PBEsol gives bismuth substituting for tellurium in AlCd2AgTe4 (I-42m) (on 1 of 16 sublattice sites) (remark: doubtful) a substitution energy of 1.70 eV. PBEsol gives molybdenum substituting for copper in tetragonal spinel GeCu2O4 (on 1 of 8 sublattice sites) (remark: doubtful: it relaxed to a cell whose proportions differ from the given one's by over 8%) a substitution energy of -2.03 eV. PBEsol gives manganese substituting for cobalt (site 2 of 3) in Co2IrTi3 (P-3m1) (on 1 of 12 sublattice sites) a substitution energy of -0.23 eV. HSE06 predicts that vanadium substituting for titanium (8-fold site) in Ti5Ge3 (P6_3/mcm) (on 1 of 20 sublattice sites) has a substitution energy of 0.15 eV. HSE06 predicts that zinc substituting for germanium in Ga2Sr3GeSi (C2) (on 1 of 5 sublattice sites) has a substitution energy of 1.27 eV. r2SCAN gives manganese substituting for molybdenum in scheelite-type MoBaO4 (I4_1/a) (on 1 of 4 sublattice sites) (remark: doubtful) a substitution energy of 3.62 eV. r2SCAN gives Si substituting for Ge in CoAlGe (P4/nmm) (1 in 8) a substitution energy of -0.38 eV. PBEsol predicts that Ga substituting for Ge in Hf3Ti2Ge3 (P63/mcm) (1 in 12) has a substitution energy of 0.65 eV. r2SCAN gives gallium substituting for gold in ZnAu4PdMg2 (P4/mmm) (on 1 of 16 sublattice sites) a substitution energy of 0.21 eV. PET-OMat-S (machine-learned potential) gives copper substituting for iron (site 1 of 3) in GaFe (R-3m) (on 1 of 13 sublattice sites) a substitution energy of 0.67 eV. r2SCAN predicts that lead substituting for lithium in LiCl (F-43m) (on 1 of 27 sublattice sites) has a substitution energy of 4.90 eV. PBEsol gives gold substituting for lead (site 1 of 2) in NbZrPb2O6 (R3m) (on 1 of 8 sublattice sites) (remark: doubtful) a substitution energy of -0.04 eV. HSE06 gives ruthenium substituting for aluminum in gahnite (Al2ZnO4) (on 1 of 8 sublattice sites) a substitution energy of 5.89 eV. PBEsol gives Zn substituting for Si in NiSi (Pmmn) (1 in 16) a substitution energy of 0.41 eV. HSE06 gives Ag substituting for Mg in Ca5Mg (P-6m2) (1 in 4) a substitution energy of -0.85 eV. HSE06 predicts that antimony substituting for selenium in Ni3Se4O10Cl2 (C2/m) (on 1 of 8 sublattice sites) (remark: not the ground state) has a substitution energy of 0.14 eV.